Calculated properties

TASK on r2SCAN geometries gives bulk Ge (Fd-3m) containing Pb_Ge defects at a site fraction of 0.781% (3.4×10²⁰ cm⁻³) (non-SOC calculation, ordered array of neutral impurities, host at its undoped r2SCAN lattice constants, conduction band edge defined at L) (remark: not checked against measurements; other states lie between the host-like edges) a calculated eigenvalue gap between occupied and empty bands of the doped system on the k-mesh used of 0.679 eV.